First-principles data

Task: estimate the r2SCAN+rVV10 result for Hf₄S (space group P6₃/mmc, No. 194).
Answer: magnetic moment 0.00 Bohr magnetons per atom